Q: What does SevenNet-l3i5 (machine-learned potential) give for PrAg₇O₁₂ (praseodymium silver oxide) (Im3̄) (uniaxially strained by +2.25% along [110], zero transverse strain)?
A: The strain energy per atom is 0.409 meV/atom and the stress along the uniaxial loading direction (positive for tension) is 1.906 GPa.

Task: estimate the PBEsol result for Zn₄AlGaO₇ (zinc aluminum gallium oxide) (P6₃/mmc) (-3% (0001) biaxial strain).
Answer: strain energy per atom 21.08 meV/atom and average in-plane stress (tensile positive) -10.40 GPa

Task: estimate the r²SCAN result for CsCuBr₃ (cesium copper bromide) (I4/mmm) (uniaxial [001] strain of +0.8%).
Answer: strain energy per atom 0.124 meV/atom and stress along the uniaxial loading direction (positive for tension) 0.190 GPa

Q: What does MACE-MPA-0 (machine-learned potential) give for Al₃Sr₃Si₂SbO₁₄ (P321) (+1.5% (0001) biaxial strain, out-of-plane dimension fixed)?
A: The strain energy per atom is 3.984 meV/atom and the average in-plane stress (tensile positive) is 3.138 GPa.

Task: estimate the PBEsol result for BaIrPtO₆ (barium iridium platinum oxide) (P312) (+1% (0001) biaxial strain, out-of-plane dimension fixed) (remark: doubtful).
Answer: strain energy per atom 2.629 meV/atom and average in-plane stress (tensile positive) 2.962 GPa

Task: estimate the PET-OMat-S (machine-learned potential) result for intermetallic NpPt (Cmcm) (+2% (001) biaxial strain).
Answer: strain energy per atom 3.287 meV/atom and average in-plane stress (tensile positive) 1.213 GPa

Task: estimate the r²SCAN+D3(BJ) result for HgGaCl₄ (mercury gallium chloride) (P1̄) (uniaxial [100] strain of +2.4%).
Answer: strain energy per atom 0.644 meV/atom and stress along the uniaxial loading direction (positive for tension) 0.416 GPa

Q: What does PET-OMat-S (machine-learned potential) give for intermetallic In₄Pd₆SnPb (C2/m) (+0.5% (100) biaxial strain)?
A: The strain energy per atom is 0.313 meV/atom and the average in-plane stress (tensile positive) is 0.532 GPa.

Task: estimate the PET-OMAD-S (machine-learned potential) result for SrTiO₃ (strontium titanium oxide) (I4/m) (+2% (001) biaxial strain, out-of-plane dimension fixed).
Answer: strain energy per atom 3.297 meV/atom and average in-plane stress (tensile positive) 2.408 GPa

Task: estimate the PBEsol result for Sc2GaAlN4 (I-4) (-3% uniaxial strain along [110]).
Answer: strain energy per atom 4.894 meV/atom and stress along the uniaxial loading direction (positive for tension) -4.321 GPa

Q: What does PET-OMat-S+D3(BJ) (machine-learned potential) give for Sn₃GeO₈ (Pmmm) (-0.5% (010) biaxial strain)?
A: The strain energy per atom is 0.883 meV/atom and the average in-plane stress (tensile positive) is -2.443 GPa.

Q: What does optB88-vdW give for rhombohedral Sb (R3̄m) ([112̄0]–[0001] shear strain: +3%)?
A: The strain energy per atom is 2.376 meV/atom and the shearing stress (τ) is 0.760 GPa.